* dimer-reconstructed Si(100)-(2×1) surface with each dimer atom capped by one Cl, etch step (*Ge)2(*GeCl)SiCl + HCl(g) → (*Ge)2SiCl2 + *GeHCl (HCl breaking the Si-Ge dimer bond; Ge in place of three of the site's Si neighbours), 1.18 nm² cell: r2SCAN+rVV10 length of the Si–Cl bond formed in the reaction, in the product geometry 2.06 Å, length of the Ge–H bond formed in the reaction, in the product geometry 1.57 Å
* amorphous SiO2 slab with an areal density of 4.1 OH per nm², etch step (*O)2SiF(OH) + HCl(g) → (*O)SiClF(OH) + *OH (HCl breaking the Si-O back bond), at a site where one Si atom starts bonded to F at 1.59, O at 1.59, O at 1.61, O at 1.63 Å, 1.45 nm² cell: r2SCAN+rVV10 (remark: one patch of a glass that a learned potential made; one site of one small amorphous model; the reference surface relaxed to a lower form; the surface is metastable, as it has a lower form) length of the Si–Cl bond formed in the reaction, in the product geometry 2.03 Å, length of the O–H bond formed in the reaction, in the product geometry 0.96 Å